Simulation summary

Hf2PdS6 (space group P-1) / SevenNet-0+D3(BJ) (machine-learned potential) (remark: doubtful: it relaxed to a cell whose proportions differ from the given one's by over 8%) / incompressibility 54 GPa
Ca2MnBr6 (space group R-3) / BEEF-vdW / incompressibility 14 GPa
HfNbMnFe (space group F-43m) / SG4 / incompressibility 211 GPa
Zn2Sn2AsP2Sb (space group P1) / PET-MAD-S 1.6 (machine-learned potential) / incompressibility 59 GPa
Ti4Si2CN (space group P-3m1) / MACE-MPA-0 (machine-learned potential) / incompressibility 175 GPa
InB4NP4 (space group R3m) / MACE-MPA-0 (machine-learned potential) / incompressibility 71 GPa
Rh5Co (space group P4/mmm) / MACE-MPA-0 (machine-learned potential) / incompressibility 266 GPa
Fe6AlGaSi4 (space group P6/mmm) / DFT (r2SCAN) / incompressibility 150 GPa